α-quartz silica in P3$_2$21, pair made of substitutional Zr on the Si site and a vacant Si site, μ$_{tot}$(q = +1) = 1 μB, μ$_{tot}$(q = 0) = 0 μB by DD-r2SCAN + one-dimensional multiphonon theory with HSE06 coupling (remark: from an extrapolated curve; such values missed their lab check badly, and real capture can be far faster) => σ$_p$(T = 300 K) for direct multiphonon capture of a hole at a defect of charge 0 4.5e-16 cm²